Simulation summary

We ran r2SCAN+rVV10 on a S_C center in V3C (space group Cmcm) (1 in 6) and found that its energy of substitution is -0.73 eV.
We ran HSE06 on a Bi_Zn center in Sr2ZnS3 (space group Pnma) (1 in 8) (remark: doubtful: it includes the strain energy of another functional's geometry) and found that its energy of substitution is 3.99 eV.
We ran r2SCAN+rVV10 on a Ni_Cu center in beta-CuCNS (space group P63mc) (1 in 8) and found that its energy of substitution is 0.48 eV.
We ran PBEsol on Fe substituting for Co (4-fold site) in MgCo6AsP3 (space group P-6m2) (1 in 18) and found that its energy of substitution is 0.17 eV.
We ran r2SCAN on a Dy_Y center (site 2 of 2) in hexagonal YInO3 (space group P63cm) (1 in 6) and found that its energy of substitution is 0.64 eV.
When a Bi_Te center (site 2 of 2) in ordered CdS0.25Te0.75 (space group Amm2) (1 in 12) is calculated with r2SCAN+D3(BJ)+SOC (remark: doubtful: it includes the strain energy of another functional's geometry), the energy of substitution is 2.05 eV.
We ran HSE06 on a Zr_Ta center in alpha-Ta2C (space group P-3m1) (1 in 18) and found that its energy of substitution is 0.31 eV.
When a W_Mo center in Nb4MoSi3 (space group C2/c) (1 in 4) is calculated with SevenNet-0 (machine-learned potential), the energy of substitution is 0.39 eV.
We ran PET-OMat-S (machine-learned potential) on Nb substituting for Mg in zinc-blende MgSe (space group F-43m) (1 in 27) and found that its energy of substitution is 3.44 eV.
When Sc substituting for Ni in L12 MnNi3 (space group Pm-3m) (1 in 24) is calculated with r2SCAN, the energy of substitution is 0.06 eV.
When Sb substituting for P (site 3 of 3) in La2Ni4GeP3 (space group Cmm2) (1 in 9) is calculated with MACE-MPA-0 (machine-learned potential), the energy of substitution is 1.03 eV.
We ran PBEsol on Nb substituting for Ta (next to 12 Co and 4 Ta) in TiTa3Co8 (space group P-4m2) (1 in 6) and found that its energy of substitution is 0.18 eV.
We ran MACE-MPA-0 (machine-learned potential) on a Ni_Fe center in Fe3Al2Ge (space group P63/mmc) (1 in 18) and found that its energy of substitution is -0.30 eV.
When a Bi_Ru center in CsCl-type RuAl (1 in 16) is calculated with HSE06, the energy of substitution is 1.48 eV.
We ran r2SCAN+SOC on an As_Ge center in ordered Hf0.5Ti4.5Ge3 (space group P312) (1 in 12) (remark: doubtful: it includes the strain energy of another functional's geometry) and found that its energy of substitution is -0.65 eV.
We ran r2SCAN+rVV10 on Co substituting for Fe (next to 8 Fe) in Fe6Si (space group R-3m) (1 in 24) (remark: doubtful: it includes the strain energy of another functional's geometry) and found that its energy of substitution is -0.18 eV.
When a Ge_Mg center in cubic MgO2 (1 in 16) is calculated with r2SCAN, the energy of substitution is 5.59 eV.
We ran HSE06 on Li substituting for Ge (site 2 of 4) in Sn3Ge4S3Se4 (space group Cm) (1 in 12) (remark: doubtful: it includes the strain energy of another functional's geometry) and found that its energy of substitution is -2.12 eV.
We ran r2SCAN+rVV10 on a Cu_Zn center (site 2 of 3) in Ba2Zn4AlSn3 (space group C222) (1 in 12) (remark: doubtful: it includes the strain energy of another functional's geometry) and found that its energy of substitution is 0.34 eV.
When La substituting for Hf (8-fold site) in Hf5Ge3 (space group P63/mcm) (1 in 20) is calculated with PBEsol (remark: doubtful), the energy of substitution is 2.11 eV.
We ran PBEsol on a Fe_Ni center in NiIn2Te4 (space group I-4) (1 in 5) (remark: doubtful: the cells may be in different spin or electronic states, so their differences needn't come from the stated change) and found that its energy of substitution is 0.42 eV.
We ran r2SCAN on a Ge_Ga center (site 3 of 4) in ordered GaAs0.5Sb0.5 (space group Pmn21) (1 in 16) (remark: doubtful) and found that its energy of substitution is 1.40 eV.
We ran r2SCAN+rVV10 on Cd substituting for Pd (site 1 of 3) in Sr2Pd4InAs3 (space group C222) (1 in 12) (remark: doubtful: it includes the strain energy of another functional's geometry) and found that its energy of substitution is 0.52 eV.
When a Zn_Al center in Mg4AlSn (space group P4/mmm) (1 in 4) is calculated with r2SCAN, the energy of substitution is -0.16 eV.
We ran r2SCAN on a Pt_Ga center in rocksalt GaN (space group Fm-3m) (1 in 27) and found that its energy of substitution is 3.27 eV.
When a Tl_Al center in Y4RhAl (space group F-43m) (1 in 4) is calculated with PBEsol, the energy of substitution is -0.08 eV.
We ran r2SCAN on a S_P center in Ga4Al2N5P (space group Cm) (1 in 6) and found that its energy of substitution is -0.34 eV.
We ran HSE06 on a Ge_Si center in gittinsite (CaZrSi2O7) (1 in 6) and found that its energy of substitution is 3.68 eV.
When a Bi_Ge center (3-fold site) in La3Co2Ge4 (space group C2/m) (1 in 12) is calculated with BEEF-vdW (remark: doubtful: it includes the strain energy of another functional's geometry), the energy of substitution is 0.84 eV.
When a Rh_Sb center in Cu3SbSe4 (space group I-42m) (1 in 4) is calculated with PBEsol, the energy of substitution is 0.31 eV.
We ran HSE06 on substitutional vanadium on the Ti site in Ba2TiFeO6 (space group Fm-3m) (1 in 4) (remark: doubtful: it includes the strain energy of another functional's geometry) and found that its energy of substitution is 0.34 eV.
We ran HSE06 on a Ru_Rh center in RhPtGe2 (space group Pmn21) (1 in 8) and found that its energy of substitution is 0.77 eV.